First-principles data

[InCl(H2O)5]2+ in water, S = 0 state in an octahedral environment by ωB97M-V/SMD//B3LYP-D4 with 12 explicit outer waters -> Σq_IAO(outer H2O) 0.77 e